Calculated properties

compound	case	theory	kinetic energy of the primary knock-on atom at 257.54 fs [eV]
BN	B primary knock-on atom (PKA), hexagonal BN structure, bonded to 3 N, 192-atom cell at 0 K, at r2SCAN+rVV10's lattice, kicked about 3° off [11-20], 33° from pointing at a bonded neighbour, on a line that passes 0.1 Å from the B atom 2.5 Å ahead, one trajectory after a recoil of 81 eV	r2SCAN molecular dynamics	0.58